Computed values

When Zn-Ta co-doped wurtzite GaN with 16.7% Zn and 8.33% Ta on the cation sites (no applied stress, one SQS realization with cell contents Ga₃₆Zn₈Ta₄N₄₈) is calculated with r2SCAN+rVV10 (remark: this method missed its lab check), the in-plane optical dielectric constant (perpendicular to c) is 5.80 and the ε∞ (E ∥ c) is 6.01. We ran HSE06 on r2SCAN geometries on a Ga atom (bonded to 4 O; 3.52 Å from the defect) at an O vacancy holding one H (charge +1; as H on metal; the missing O was bonded to 1 In, 1 Ga and 1 Zn; nearest metals Ga at 1.6 Å, Zn at 2.1 Å, In at 2.5 Å, Zn at 3.0 Å and In at 3.6 Å) in amorphous InGaZnO4 of low density (5.24 g/cm³) (remark: such values missed their lab check; a learned potential made the glass) and found that its C_Q(⁷¹Ga) is 11.4 MHz. We ran HSE06-D3(BJ)//r2SCAN+rVV10 on the etch reaction MgCl2(s) + PMe3(g) → MgCl2(PMe3)(g) of MgCl₂ bulk phase (R-3m) (remark: only r2SCAN+rVV10 has a lab check's verdict) and found that its ΔE_rxn per atom removed (overall reaction) is 1.56 eV. When the gas-phase reaction [Li(NMe2)]2 → 2 Li(NMe2) is calculated with a collision-limit estimate on ωB97M(2)//PBE0-D3(BJ) (remark: not checked against measurements), the upper limit of log10 k∞ (k∞ in s⁻¹) at 200 °C is -6.8, the upper limit of log10 k∞ (k∞ in s⁻¹) at 300 °C is -2.4 and the upper limit of log10 k∞ (k∞ in s⁻¹) at 400 °C is 0.7. When the reaction EtOH → C2H5O* + H* (by C-H scission; EtOH = ethanol) on clean cobalt (0001) surface (slab cell with a surface area of 0.84 nm²) is calculated with optB88-vdW//r2SCAN+rVV10 (remark: not checked against measurements), the reaction energy before product desorption, relative to the separated reactants is -0.42 eV. When the gallium–cadmium neutral-atom pair in isolation (lowest-energy electronic state found) is calculated with scalar-relativistic r2SCAN, the energy of the next electron configuration found above the lowest at 0.3 Å separation is 0.46 eV, the energy of the next electron configuration found above the lowest at 0.8 Å separation is 0.84 eV, the energy of the next electron configuration found above the lowest at 1 Å separation is 0.78 eV, the energy of the next electron configuration found above the lowest at 1.2 Å separation is 0.84 eV, the energy of the next electron configuration found above the lowest at 1.3 Å separation is 0.47 eV and the energy of the next electron configuration found above the lowest at 1.4 Å separation is 0.16 eV. We ran HSE06 on r2SCAN geometries on a Zn atom (neighbours O at 1.88, 1.93 and 1.95 Å; H at 1.74 Å; nearest metal Zn at 2.92 Å; 1.74 Å from the defect) at interstitial H (charge 0; as H on metal; nearest metals Zn at 1.7 Å, Zn at 1.7 Å, Zn at 2.4 Å, Zn at 2.5 Å and Zn at 2.9 Å) in amorphous In-Zn oxide (In:Zn = 1:5) (remark: a learned potential made the glass; the structure isn't a minimum in HSE06; the isotropic part lacks core polarization; this form is never the stable one in HSE06) and found that its contact hyperfine coupling to the Zn-67 nucleus is -43.7 MHz, its principal ⁶⁷Zn HFCC (smallest in magnitude) is -26.2 MHz, its zinc-67 principal hyperfine parameter A of intermediate magnitude is -49.9 MHz and its largest-magnitude ⁶⁷Zn A-tensor principal component is -55.1 MHz. When Sn in place of one Si atom 3.0 Å below the Co/Si-terminated CoSi(100) surface is calculated with rev-vdW-DF2, the height of Sn relative to the top atomic plane of the clean surface is -2.88 angstrom, the shift of Sn from its lattice site is 0.10 angstrom, the d_min(Sn–Co) is 2.43 angstrom, the d_min(Sn–Si) is 2.75 angstrom, the Bader charge on Sn is 0.50 e and the largest atomic displacement in the host lattice is 0.26 angstrom. We ran ωB97M-V//ωB97X-D3(BJ) on the gas-phase dissociative ionization e⁻ + Ge(NHMe)(NEtMe) → Ge(NEtMe) + NHMe⁺ (rearranged) + 2 e⁻ (remark: not checked against measurements) and found that its reaction threshold energy from thermochemistry at 0 K is 9.22 eV. We ran r2SCAN on HSE06 geometries on boron on the silicon site (B_Si) in alpha-quartz silica (charge +1, spin 1, about C2 symmetry, nucleus: Si with 4 O at 1.60 to 1.66 Å, 3.55 Å from the atom with the most spin, mean of 2 alike) (remark: a lower, rearranged state exists; HSE06, which gave the structure, may spread the hole too far) and found that its net spin within the atom's Voronoi cell is -0.002 electrons. We ran ωB97M-V//r2SCAN+rVV10 on an inhibitor layer of butanal (bound by butanal → C4H8O*) on amorphous MoO₃ surface bearing 4.1 OH groups per square nanometer, a model of the native oxide on Mo metal (slab cell with a surface area of 1.46 nm²) (remark: r2SCAN+rVV10 missed its lab check on layers' densities and losses; one patch of a glass that a learned potential made; some protons have moved; this layer may not form) and found that its mean reaction energy of the molecules added between 4.1 and 4.8 per nm² is -0.31 eV and its mean reaction energy of the molecules added between 4.8 and 5.5 per nm² is 0.57 eV. We ran ωB97M-V//ωB97X-D3(BJ) on the gas-phase proton-transfer reaction WO₂Cl₂ + HCOOH → WO₂(HCOO)Cl + HCl and found that its Eckart tunneling coefficient of the highest-lying transition state at 100 °C is 1, its Eckart tunneling coefficient of the highest-lying transition state at 200 °C is 1, its Eckart tunneling coefficient of the highest-lying transition state at 300 °C is 1 and its Eckart tunneling coefficient of the highest-lying transition state at 400 °C is 1. When AlCl₃ on the (111) surface of iridium is calculated with optB88-vdW//rev-vdW-DF2 (remark: the same calculation in rev-vdW-DF2 missed its lab check), the E_ads (negative if bound) is -2.04 eV and the reaction energy of formation from solid aluminum, gaseous HCl and gaseous H₂ is -5.32 eV. When tetrakis(dimethylamido)hafnium adsorbed on a full inhibitor layer of hexanethiol (bound by HexSH + OH* → C6H13S* + H2O; 4.2 per nm²), less one molecule per cell, on amorphous HfO₂ with 6.7×10¹⁴ OH/cm² (slab cell with a surface area of 1.19 nm²) is calculated with transition-state theory on r2SCAN+rVV10 (remark: not checked against measurements; one patch of a glass that a learned potential made; the reference layer relaxed to a lower form; with estimated vibrations), the Arrhenius activation energy of molecular desorption at 250 °C is 0.67 eV, the log10 of the pre-exponential factor for molecular desorption in s⁻¹ at 250 °C is 19.1, the log10 of the molecular desorption rate constant in s⁻¹ at 150 °C is 11.1 and the log10 of the molecular desorption rate constant in s⁻¹ at 250 °C is 12.7. We ran HSE06 on hexagonal wurtzite Al₀.₇₅Sc₀.₂₅N having Zn on 6.25% of its cation sites and compensating vacancies on 2.08% of its N sites (no applied stress, one SQS realization with cell contents Al₃₃Sc₁₂Zn₃N₄₇) (remark: this method missed its lab check) and found that its calculated band-gap energy (counting any defect levels) is 2.91 eV. When gaseous CoCl2(py)⁻ (triplet, anion of: dichloro(pyridine)cobalt) is calculated with ωB97X-D3(BJ), the energy of zero-point vibrations is 2.521 eV. When Sb–CF₃ bond cleavage in gas-phase Sb(CF₃) is calculated with ωB97M-V//ωB97X-D3(BJ) (remark: not checked against measurements), the bond cleavage energy at 0 K is 2.13 eV. We ran DD-r2SCAN on antimony on the nitrogen site (Sb_N) in beta-silicon nitride (N site in a shell of 3 Si, mean radius 1.74 Å, charge states +3 and +2 with net moments of 1 μB and 0 μB respectively, the +2 state being metastable) (remark: it has rearranged away from the named sites; such barriers missed their lab check, and real ones can be far lower) and found that its ΔEb for hole capture, q = +2 (classical, from potential energy curves along the configuration coordinate) is 0.01 eV and its Marcus barrier for valence-band hole capture by the +2 charge state is 0.01 eV. We ran r2SCAN+rVV10 on a slab model of the orthorhombic Pca21 Hf₀.₅Zr₀.₅O₂ (111) surface (free-standing, 2 cation layers) (polar axis along c, alternating Hf and Zr planes, 1 OH⁻ adsorbed on the positive surface and 1 H⁺ on the negative surface per 45 Å² cell) (remark: not checked against measurements) and found that its mean cation–O bond length for 2-coordinate O on the negatively polarized surface is 2.00 angstrom, its Bader charge averaged over O atoms bound to 2 cations on the face with negative polarization charge is -1.27 e, its mean cation–O bond length for 3-coordinate O on the negatively polarized surface is 2.15 angstrom, its Bader charge averaged over O atoms bound to 3 cations on the face with negative polarization charge is -1.34 e, its mean cation–O bond length for 4-coordinate O on the negatively polarized surface is 2.18 angstrom and its Bader charge averaged over O atoms bound to 4 cations on the face with negative polarization charge is -1.33 e. We ran HSE06 on r2SCAN+rVV10 geometries on ZrO₂ (polar orthorhombic Pca2₁) doped with Mg on 3.12% of the cation sublattice and charge-balanced by vacancies on 1.56% of O sites (polar-phase (111) in-plane lattice, ε∥ = -2%, this phase in its lowest-energy epitaxial orientation, single quasirandom Zr₃₁MgO₆₃ supercell) (remark: not checked against measurements) and found that its ΔE_HOMO relative to the polar Pca2_1 film, aligned at the anions is 0.00 eV and its ΔE_CBM vs polar Pca21 film (anion alignment) is 0.00 eV. We ran LDA on Hf₀.₅Zr₀.₅O₂ (polar orthorhombic Pca2₁) doped with Gd on 6.25% of the cation sublattice and charge-balanced by vacancies on 1.56% of O sites ((111) thin film, in-plane biaxial strain -3%, one Hf₁₅Zr₁₅Gd₂O₆₃ quasirandom supercell, homogeneous ferroelectric switching with the path passing through the tetragonal polymorph) (remark: the same calculation in r2SCAN+rVV10 missed its lab check; real films switch at far lower fields) and found that its intrinsic Ec from the steepest slope of the path (forward) is 12.0 MV/cm and its intrinsic coercive field for backward switching, from the steepest slope of the energy path is 6.2 MV/cm. When RhCl(PF₃)₂ on the (111) surface of rhodium is calculated with detailed balance with unit sticking on rev-vdW-DF2 (remark: this method missed its lab check on binding energies), the base-10 logarithm of the desorption rate constant in s⁻¹ at 200 °C is -16.4, the base-10 logarithm of the desorption rate constant in s⁻¹ at 300 °C is -10.4 and the base-10 logarithm of the desorption rate constant in s⁻¹ at 400 °C is -6.2. When the hydrogen-vacancy pair (Hᵢ–V_La) in hexagonal lanthanum oxide (charge -2, atom: O with 1 H at 0.97 Å and 3 La at 2.52 to 2.55 Å, 1.0 Å from the defect) is calculated with r2SCAN ΔSCF (remark: such values missed their lab check), the O 1s core-level shift relative to the same site in the perfect crystal is 1.87 eV, the O 1s binding energy minus its site-averaged value in the defect-free lattice is 2.00 eV, the initial-state contribution to the O 1s core-level shift relative to the same site in the perfect crystal is 0.83 eV and the ΔEB(O 1s) due to final-state effects (vs. the same site in the pristine host) is 1.04 eV. When the reaction HfCp(NMe2)3 → Hf(C5H5)(NMe2)2* + NMe2* (HfCp(NMe2)3 = (cyclopentadienyl)tris(dimethylamido)hafnium) at a full inhibitor layer of 3-hexyne (bound by hexyne → C6H9* + ½ H2; 2.7 per nm²), less one molecule per cell, on bare Cu(111) (1.48 nm² cell) is calculated with optB88-vdW//r2SCAN+rVV10 (remark: not checked against measurements; the inhibitors move aside, over an unknown barrier), the reaction energy before product desorption, relative to the separated reactants is 0.74 eV. We ran LAK + Boltzmann transport with a constant mean free path on MgCu2-type Ni₂Y (r²SCAN geometry) (remark: not checked against measurements) and found that its Δρ⊥/ρ0 (orbital, averaged over three axes, Bλ = 100 T·nm) is 2.7 %, its Δρ⊥/ρ0 (orbital, averaged over three axes, Bλ = 1000 T·nm) is 62 %, its orbital magnetoresistance with field parallel to current (average of three axes, B times mean free path = 100 T nm) is 0.80 % and its orbital magnetoresistance with field parallel to current (average of three axes, B times mean free path = 1000 T nm) is 14 %. We ran LAK + Boltzmann transport with a constant mean free path on Nb3Bi (Pm-3n) (r2SCAN structure) (remark: the same calculation in r2SCAN missed its lab check; the mean Hall coefficient's sign depends on the scattering that is assumed) and found that its ordinary RH (295 K, B → 0) is 2.27 ×10⁻¹⁰ m³/C. We ran CCSD(T)//ωB97X-D3(BJ) on gaseous ZrH2F2 (name: difluorodihydridozirconium) (remark: not checked against measurements) and found that its VIE is 11.35 eV, its first adiabatic ionization energy (cation relaxes to a rearranged structure) is 8.70 eV, its vertical electron affinity EA_v is 0.44 eV, its adiabatic electron affinity is 0.77 eV and its vertical electron detachment energy of the anion is 1.12 eV. We ran ωB97M-V/SMD//B3LYP-D4 on the aqueous-phase scission of the Si-O linkage by OH⁻ in the Si(CH₃)(OH)₂-OSiH₃ cluster representing an organosilicate low-κ dielectric (3 additional explicit water molecules, 1 M etchant, associative mechanism) (remark: this method missed its lab check) and found that its Gibbs free energy of the reactant complex relative to the separated reactants at 25 °C is -13.5 kJ mol⁻¹, its free energy of the Si–O bond-forming transition state TS1 relative to the isolated reactants at 25 °C is 49.0 kJ mol⁻¹, its G_rel of the intermediate (adduct, 25 °C, separated reactants as reference) is 26.4 kJ mol⁻¹, its G(TS2) − G(separated reactants) for the Si–O bond-breaking step at 25 °C is 36.5 kJ mol⁻¹ and its Gibbs free energy of the product complex relative to the separated reactants at 25 °C is -12.1 kJ mol⁻¹. We ran optB88-vdW//rev-vdW-DF2 on the dissociation of adsorbed BO into adsorbed B and O on W(110) (remark: not checked against measurements) and found that its ΔE of reaction with adsorbates at infinite separation is -0.40 eV. When rutile TiO₂ with 1 Ti replaced by Ba and 2 interstitial hydrogen in a supercell of 8 formula units (lowest-energy ordering found, stress-free Cm structure, ideal rutile setting with a ≤ b, clamped single-domain response at 0 K) is calculated with PBEsol (remark: the same calculation in r2SCAN+rVV10 missed its lab check; the rutile cell is partly reconstructed; undoped rutile TiO2 comes out much too soft), the differential permittivity along b averaged over fields from −1 to +1 MV/cm is 38.5, the induced polarization along b at 1 MV/cm (stiffer sense) is 3.27 μC cm⁻², the ESD at 1 MV/cm along b (stiffer bias polarity) is 1.62 J/cm³, the change in polarization on applying 1 MV/cm along the softer of the ±b directions is 3.38 μC cm⁻² and the charged energy density for a b-axis field of 1 MV/cm with the dielectrically softer polarity is 1.69 J/cm³. We ran RPBE on rescaled r2SCAN geometries on Clᵢ migration in cubic purple plague (AuAl₂) (Fm3̄m) (remark: not checked against measurements; the barrier differs much at the rougher settings that chose the path; reaching this path from the most stable site may cost more) and found that its activation barrier for 3D migration neglecting zero-point vibrational energy is 0.18 eV and its migration energy Em for three-dimensional diffusion including r2SCAN ZPE is 0.18 eV. We ran scalar-relativistic PBE0 on the iron–thallium neutral-atom pair in isolation (lowest electronic state found, classical scattering, repulsive part of the potential, vs. center-of-mass energy) (remark: not checked against measurements) and found that its momentum-transfer cross section at 100 eV is 4.76 Å², its momentum-transfer cross section at 300 eV is 2.96 Å², its momentum-transfer cross section at 1000 eV is 1.64 Å² and its momentum-transfer cross section at 3000 eV is 0.909 Å².